Computed values

formula & symmetry & system & functional & remark & result \\
\hline
Sn$_4$TeS$_3$Se$_4$ & P3m1 & two-dimensional crystal, thickness of 2 layers & PBE+D3(BJ) & - & m$_h$* (harmonic average over directions) 0.397 m_e \\
CsPbI$_2$Br perovskite & P4/mmm & - & PBE+D3(BJ) & - & m$_h$* (harmonic average over directions) 0.146 m_e \\
ordered Sc$_{0.5}$In$_{0.5}$N & Pmmn & - & WC & doubtful & m$_h$* (harmonic average over directions) 0.581 m_e \\
CsRbNa$_4$B$_2$O$_6$ & Pmm2 & - & DFT-r2SCAN & - & m$_h$* (harmonic average over directions) 2.725 m_e \\
ordered Cd$_{0.5}$Mg$_{0.5}$Cl$_2$ & C2/m & - & PBEsol+D3(BJ) & doubtful & m$_h$* (harmonic average over directions) 1.545 m_e \\
SnGe$_2$SeTe$_2$ & P3m1 & - & GLLB-SC & doubtful & m$_h$* (harmonic average over directions) 0.207 m_e \\
ordered In$_{0.5}$Ga$_{0.5}$Se & P6$_3$mc & two-dimensional crystal, thickness of 2 layers & PBE+D3(BJ) & - & m$_h$* (harmonic average over directions) 1.953 m_e \\
MgCdZn$_2$Sn$_2$O$_8$ & C2/m & - & PBEsol+U & doubtful & m$_h$* (harmonic average over directions) 1.391 m_e \\
In$_3$Al$_2$P$_3$As$_2$ & Cm & - & DFT-PBEsol & - & m$_h$* (harmonic average over directions) 0.175 m_e \\
CsGaS2-mC16 & C2/c & - & DFT (LDA) & - & m$_h$* (harmonic average over directions) 1.720 m_e \\
cubic perovskite barium titanate & - & - & DFT-PBEsol & doubtful & m$_h$* (harmonic average over directions) 1.137 m_e \\
MgSn$_2$Ge$_3$O$_6$ & Pmm2 & - & r²SCAN+rVV10 & - & m$_h$* (harmonic average over directions) 0.769 m_e \\
ordered Sn$_{0.125}$Ge$_{0.25}$Si$_{0.625}$ & Cm & - & DFT-PBEsol & doubtful: the gap is so narrow that the bands may be inverted & m$_h$* (harmonic average over directions) 0.151 m_e \\
Hf$_2$SnS$_6$ & C2/m & - & rSCAN & - & m$_h$* (harmonic average over directions) 0.927 m_e \\
AgAuHg$_2$Te$_2$I$_2$ & Pmc2$_1$ & - & DFT-PBEsol & - & m$_h$* (harmonic average over directions) 0.249 m_e \\
Y3ScIn2N6 & Pmmm & - & DFT-PBEsol & - & m$_h$* (harmonic average over directions) 0.259 m_e; G$_H$ 115.7 GPa; Young's modulus (Voigt–Reuss–Hill average) 283.9 GPa; highest Gamma-point phonon wavenumber of the calculated cell 582.2 cm-1; Sc$_2$InN$_3$–Y$_2$InN$_3$ mixing energy (Pmmm endmembers as reference) 24.56 meV per atom; Poisson's ratio from the Hill-averaged bulk and shear moduli 0.227 \\
Mg$_3$I$_5$Cl & P31m & - & DFT-r2SCAN & doubtful & m$_h$* (harmonic average over directions) 0.707 m_e \\
In2Al3As5 & C2 & - & PBE+D3(BJ) & - & m$_h$* (harmonic average over directions) 0.164 m_e \\
Sb$_4$SeS$_3$I$_4$ & Pm & - & RPBE & - & m$_h$* (harmonic average over directions) 0.836 m_e \\
In$_3$Ga$_2$AlN$_6$ & Cm & - & mBJ & - & m$_h$* (harmonic average over directions) 0.573 m_e \\
SnSi$_3$CGe$_3$ & Cm & - & DFT-r2SCAN & - & m$_h$* (harmonic average over directions) 0.194 m_e \\
Ba$_4$Zr$_2$HfTiO$_{12}$ & I4mm & - & DFT-r2SCAN & doubtful & m$_h$* (harmonic average over directions) 1.301 m_e \\
SnGeSi4O12 & C2 & - & DFT-r2SCAN & doubtful & m$_h$* (harmonic average over directions) 3.158 m_e \\
MgZnSe2 & P63mc & - & vdW-DF-cx & - & m$_h$* (harmonic average over directions) 0.361 m_e \\